First-principles data

## barium cadmium antimonide BaCd₂Sb₂ [P3̄m1, #164], lattice fixed to that of SrCd₂Sb₂
DFT-PBEsol results
average nearest-neighbour interatomic distance: 2.949 Å
average Ba-site bond length (6 nearest neighbors): 3.372 Å

## Mg2Si [Fm-3m], +1.6% uniaxial strain along [111], other dimensions held
DFT-PBEsol results
average nearest-neighbour interatomic distance: 2.744 Å
shortest Mg nearest-neighbour distance: 2.744 Å
longest Mg–X distance (X = first-shell neighbor): 2.778 Å

## scandium gallium aluminum nitride ScGaAlN₃ [P3m1, #156], lattice fixed to that of ScInAlN₃
DFT-PBEsol results
average nearest-neighbour interatomic distance: 2.177 Å
average Ga-site bond length (6 nearest neighbors): 2.205 Å

## intermetallic AlCu₃ [P6̄m2, #187], lattice fixed to that of NiCu₃
DFT-PBEsol results
average nearest-neighbour interatomic distance: 2.490 Å
average Al-site bond length (12 nearest neighbors): 2.507 Å